Within rev-vdW-DF2//r2SCAN+rVV10, the reaction GaCl2* + F* + SiCl4(g) → GaCl3* + SiFCl3(g) at the added Ga atom (originally bonded to 6 F) on GaF₃(01-12) with a single GaF₃ unit added (periodic surface cell, 2.01 nm² in area) (remark: not checked against measurements) is found to have a reaction energy of the ligand's uptake of -0.58 eV.
Within HSE06-D3(BJ)//r2SCAN+rVV10, the reaction O-H* + HfI4 → O-HfI3* + HI at a full inhibitor layer of bis(dimethylamino)dimethylsilane (bound by SiMe2(NMe2)2 + H* → SiC4H12N* + C2H7N; 1.7 per nm²), less one molecule per cell, on amorphous HfO2 with 6.7 OH per nm² (1.19 nm² cell) (remark: not checked against measurements; one patch of a glass that a learned potential made; other bonds change too) is found to have a reaction energy (from the separated reactants to the adsorbed products) of -2.86 eV and a reaction energy (from the separated reactants to the separated products) of -2.17 eV.
The reaction O-H* + hexyne → O-(hexyne·H)* (hexyne = 3-hexyne) on amorphous Al₂O₃ with 7.2 OH/nm² (1.11 nm² of surface per supercell) was studied in r2SCAN+rVV10 (remark: one patch of a glass that a learned potential made; the slab has a lower form), where its H-C distance at the transition state (a bond that the reaction forms) equals 1.31 Å, its C-O distance at the transition state (a bond that the reaction forms) equals 2.08 Å, its O-H distance at the transition state (a bond that the reaction breaks) equals 1.27 Å, its lower bound on the transition state's imaginary frequency equals 769 cm-1 and its zero-point correction to the transition-state energy (relative to the separated reactants) equals -0.07 eV.
Within r²SCAN, gallium-site strontium (Sr_Ga) in α-gallium nitride (lowest-energy structure taken separately for each charge) (remark: not checked against measurements) is found to have a lowest principal value of the elastic dipole (positive if it expands the crystal) (charge 0) of 16.1 eV, a middle principal value of the elastic dipole (positive if it expands the crystal) (charge 0) of 19.1 eV and a highest principal value of the elastic dipole (positive if it expands the crystal) (charge 0) of 21.3 eV.
COOH(ads) on NiSi(111) with Ni/Si termination was studied in optB88-vdW//rev-vdW-DF2 (remark: the same calculation in rev-vdW-DF2 missed its lab check), where its formation energy (against H2O(g), CH4(g) and H2(g)) equals 0.96 eV.
the gas-phase dissociative ionization e⁻ + GeMe3(tBu) → GeMe3⁺ + tBu + 2 e⁻ was studied in ωB97M-V//ωB97X-D3(BJ) (remark: not checked against measurements), where its thermochemical threshold energy at 0 K equals 9.32 eV.
Within rev-vdW-DF2//r2SCAN+rVV10, dicarbonyl(cyclopentadienyl)(ethyl)ruthenium adsorbed on a full inhibitor layer of (dimethylamino)trimethylsilane (bound by SiMe3(NMe2) → SiC5H14N* + ½ H2; 1.9 per nm²), less one molecule per cell, on bare Ru(0001) (1.57 nm² cell) (remark: not checked against measurements) is found to have a molecular adsorption energy (negative if bound) of -2.81 eV.
an isolated system of one neutral magnesium atom and one neutral tantalum atom (lowest-energy state found, with respect to the isolated atoms) was studied in scalar-relativistic MP2 (remark: not checked against measurements), where its interaction energy (0.25 Å apart) equals 8331.0 eV, its interaction energy (0.3 Å apart) equals 5288.6 eV, its interaction energy (0.35 Å apart) equals 3513.2 eV, its interaction energy (0.4 Å apart) equals 2434.8 eV, its interaction energy (0.45 Å apart) equals 1738.9 eV and its interaction energy (0.5 Å apart) equals 1262.3 eV.